compound  method  remark  result  expt.
Imma SiB3(110) on P-4m2 InGaP2(100) [zincblende (110)]  r²SCAN+rVV10  -  work of separation per unit area 2.07 J/m2; shortest interatomic distance across the interface 1.94 Å; interface dipole potential -0.84 eV  -
Tl(0001) bonded to Ti-terminated Ti₅Si₃(101̄1)  r²SCAN+rVV10  -  interface separation energy 1.79 J/m2; W_ad (capped at 2γ_metal) 0.94 J/m2; wetting angle 0 deg; interfacial separation 1.81 Å  -
film of orthorhombic perovskite SrNbO₃(010) on tetragonal Sr₂Nb₅O₉(001)  r²SCAN+rVV10  -  work of separation per unit area 2.81 J/m2; shortest interatomic distance across the interface 1.99 Å; contact potential difference Φ(SrNbO₃) − Φ(Sr₂Nb₅O₉) 1.17 eV  -
Pm-3m TmAu(110) on R-3m Pt3Te4(0001)  r²SCAN+rVV10  -  work of separation per unit area 1.74 J/m2; shortest interatomic distance across the interface 2.79 Å; contact potential difference Φ(TmAu) − Φ(Pt₃Te₄) -1.14 eV  -
film of rhombohedral RbTbS₂(101̄4) on monoclinic Ta₂O₅(100)  r²SCAN+rVV10  -  work of separation per unit area 0.68 J/m2; shortest interatomic distance across the interface 2.37 Å; interface dipole potential -1.00 eV  -
Pm-3m HfRu(110) on Pnma CoB(210)  r²SCAN+rVV10  -  work of separation per unit area 4.40 J/m2; shortest interatomic distance across the interface 2.10 Å; contact potential difference Φ(HfRu) − Φ(CoB) -0.99 eV  -
C2/c Li3TaO4(001) on P63/mmc MgMoN2(10-12)  r²SCAN+rVV10  -  work of separation per unit area 1.53 J/m2; shortest interatomic distance across the interface 2.02 Å; interface dipole potential -0.18 eV  -
film of hexagonal PtSb(101̄0) on orthorhombic Bi₂TeO₆(110)  r²SCAN+rVV10  this method failed a lab check: work of separation  work of separation per unit area 1.07 J/m2  -
Pnma YF3(111) on R-3m KTbS2(10-11)  r²SCAN+rVV10  -  work of separation per unit area 0.97 J/m2; shortest interatomic distance across the interface 2.30 Å; interface dipole potential 0.44 eV  -
I-43d Y2C3(110) on P6422 TaSi2(10-10)  r²SCAN+rVV10  -  work of separation per unit area 2.86 J/m2; shortest interatomic distance across the interface 2.01 Å; contact potential difference Φ(Y₂C₃) − Φ(TaSi₂) -1.48 eV  -
Nb(110) bonded to Zr-terminated CaZrO₃(010)  r²SCAN+rVV10  this method failed a lab check: a work of adhesion's change between two substrates  interface separation energy 2.01 J/m2; W_ad (capped at 2γ_metal) 2.01 J/m2; wetting angle 101 deg  -
La(111) bonded to NbB(111)  r²SCAN+rVV10  -  interface separation energy 2.94 J/m2; W_ad (capped at 2γ_metal) 1.70 J/m2; wetting angle 0 deg; interfacial separation 2.29 Å  -
Co(0001) on OsB2(210) (ruthenium diboride structure)  r²SCAN+rVV10  this method failed its lab check  interface separation energy 3.88 J/m2; W_ad (capped at 2γ_metal) 3.88 J/m2; wetting angle 58 deg  -
film of orthorhombic LaRh(010) on rhombohedral Al₂O₃(0001)  r²SCAN+rVV10  this method failed a lab check: work of separation  work of separation per unit area 2.23 J/m2  -
Cmcm BaPd(010) on P-3m1 CaMg2Bi2(10-11)  r²SCAN+rVV10  this method failed a lab check: work of separation  work of separation per unit area 0.79 J/m2  -
Zn(0001) bonded to B-terminated ZrB₂(0001)  r²SCAN+rVV10  -  interface separation energy 2.69 J/m2; W_ad (capped at 2γ_metal) 1.15 J/m2; wetting angle 0 deg; interfacial separation 2.01 Å  -
film of 3C-Ag(110) on orthorhombic Sb₂Se₃(100)  r²SCAN+rVV10  this method failed a lab check: work of separation  work of separation per unit area 0.76 J/m2  -
film of CrB-type TaB(111) on hexagonal Tb(101̄0)  r²SCAN+rVV10  -  work of separation per unit area 3.34 J/m2; shortest interatomic distance across the interface 2.67 Å; contact potential difference Φ(TaB) − Φ(Tb) 0.99 eV  -
P63/mmc MoS2(0001) on Pnma BaCu2Se2(100)  r²SCAN+rVV10  -  work of separation per unit area 0.55 J/m2; shortest interatomic distance across the interface 2.22 Å; interface dipole potential 0.02 eV  -
Fd-3m YRh2(100) on C2/c Bi2Ti4O11(100)  r²SCAN+rVV10  this method failed a lab check: work of separation  work of separation per unit area 2.75 J/m2  -
film of monoclinic CuAl(101̄) on rhombohedral MgCN₂(011̄2)  r²SCAN+rVV10  this method failed a lab check: work of separation  work of separation per unit area 0.70 J/m2  -
Cr(110) bonded to rutile-type TiO₂(100)  r²SCAN+rVV10  this method failed a lab check: a work of adhesion's change between two substrates  interface separation energy 1.84 J/m2; W_ad (capped at 2γ_metal) 1.84 J/m2; wetting angle 114 deg  -
Rh(111) bonded to diamond-type C(110)  r²SCAN+rVV10  this method failed its lab check  interface separation energy 4.99 J/m2; W_ad (capped at 2γ_metal) 4.99 J/m2; wetting angle 30 deg  Rh on C (graphite): work of adhesion = 3.185 J/m² (2273 K, liquid metal, carbon-free melt, non-equilibrium contact)
film of cubic V₃Sb(110) on orthorhombic Sb₂Se₃(100)  r²SCAN+rVV10  this method failed a lab check: work of separation  work of separation per unit area 3.72 J/m2  -
film of cubic GeTe(100) on hexagonal CuAlO₂(101̄0)  r²SCAN+rVV10  -  work of separation per unit area 0.50 J/m2; shortest interatomic distance across the interface 2.65 Å; interface dipole potential -0.08 eV  -
TiAl(101) bonded to Ta-terminated Ta₂N(101̄1)  r²SCAN+rVV10  this method failed its lab check  interface separation energy 4.37 J/m2; W_ad (capped at 2γ_metal) 4.09 J/m2; wetting angle 0 deg  -
film of D03 LaMg₃(100) on Co2Si-type Ni₂Ge(100)  r²SCAN+rVV10  -  work of separation per unit area 2.78 J/m2; shortest interatomic distance across the interface 2.64 Å; contact potential difference Φ(LaMg₃) − Φ(Ni₂Ge) -1.69 eV  -
Pnma TlAgTe(101) on Fm-3m PbSe(100)  r²SCAN+rVV10  -  work of separation per unit area 0.44 J/m2; shortest interatomic distance across the interface 3.14 Å; interface dipole potential -0.09 eV  -
film of monoclinic TaSb₂(001) on 6H SiC(0001)B  r²SCAN+rVV10  this method failed a lab check: work of separation  work of separation per unit area 3.48 J/m2  -
Pnma Cr3C2(001) on Pm-3m YB6(110)  r²SCAN+rVV10  -  work of separation per unit area 3.94 J/m2; shortest interatomic distance across the interface 1.57 Å; contact potential difference Φ(Cr₃C₂) − Φ(YB₆) -0.77 eV  -
Rh(111) bonded to TiSi(110)  r²SCAN+rVV10  this method failed its lab check  interface separation energy 4.51 J/m2; W_ad (capped at 2γ_metal) 4.51 J/m2; wetting angle 46 deg  -
film of NaCl-type KH(100) on rhombohedral NaLuS₂(101̄4)  r²SCAN+rVV10  -  work of separation per unit area 0.70 J/m2; shortest interatomic distance across the interface 2.29 Å; interface dipole potential -2.75 eV  -